DFT results

formula; space group; system; functional; remark; result
beta-trilithium nitride; -; neutral interstitial hydrogen atom (H_i), 24-atom cell; PBE+D3(BJ); doubtful: the moment doesn't fit the electron count, so bands are partly filled on this k-mesh; "cell spin magnetic moment 0.577 Bohr magnetons; maximum spin magnetic moment on a single atom 0.117 Bohr magnetons"
ZrHfGe2O8; C2; neutral germanium monovacancy (VGe) (site 2 of 2), 24-atom cell; r²SCAN; -; "cell spin magnetic moment 4.001 Bohr magnetons; maximum spin magnetic moment on a single atom 0.694 Bohr magnetons"
Zn3CdS3Se; R3m; antimony at the cadmium position (SbCd), 1 in 4; DFT-LDA; -; "cell spin magnetic moment 0.982 Bohr magnetons; maximum spin magnetic moment on a single atom 0.496 Bohr magnetons"
cadmium indium aluminum oxide (CdInAlO4); R3m; neutral cadmium monovacancy (VCd), 28-atom cell; AM05; -; "cell spin magnetic moment 2 Bohr magnetons; maximum spin magnetic moment on a single atom 0.388 Bohr magnetons"
magnesium silver tin sulfide (MgAg2SnS4); I-4; molybdenum at the tin position (MoSn), 1 in 4; GGA-PBEsol; -; cell spin magnetic moment 1.997 Bohr magnetons
2H graphite (carbon); -; substitutional phosphorus (PC) (site 1 of 2), 1 in 48; r²SCAN; doubtful; "cell spin magnetic moment 0.265 Bohr magnetons; maximum spin magnetic moment on a single atom 0.018 Bohr magnetons"
In3P2As; Pmm2; neutral indium monovacancy (VIn) (site 1 of 4), 24-atom cell; GGA-PBEsol; doubtful; "cell spin magnetic moment 0.215 Bohr magnetons; maximum spin magnetic moment on a single atom 0.042 Bohr magnetons"
strontium magnesium selenide (SrMgSe2); R-3m; bromine at the selenium position (BrSe), under -1.5% of biaxial strain in the (0001) plane ({111} on the underlying cubic axes), 25% Br; GGA-PBE; doubtful; "cell spin magnetic moment 0.119 Bohr magnetons; maximum spin magnetic moment on a single atom 0.022 Bohr magnetons"
gallium indium phosphide (GaIn6P7); R3m; neutral phosphorus monovacancy (VP) (site 1 of 7), 42-atom cell; GGA-PBEsol; doubtful; "cell spin magnetic moment 0.103 Bohr magnetons; maximum spin magnetic moment on a single atom 0.008 Bohr magnetons"
potassium sodium selenide (KNaSe); F-43m; strontium at the potassium position (SrK), 25% Sr; HSE; doubtful; "cell spin magnetic moment 0.250 Bohr magnetons; maximum spin magnetic moment on a single atom 0.008 Bohr magnetons"
GaAlP2Se8; C2; chlorine at the selenium position (ClSe) (site 3 of 4), 6.25% Cl; GGA-PBEsol; -; "cell spin magnetic moment 1 Bohr magnetons; maximum spin magnetic moment on a single atom 0.156 Bohr magnetons"
intermetallic Ni3Al2; P4/mmm; cobalt at the nickel position (CoNi) (next to 4 Al and 10 Ni), 1 in 24; GGA-PBEsol; doubtful; cell spin magnetic moment 2.402 Bohr magnetons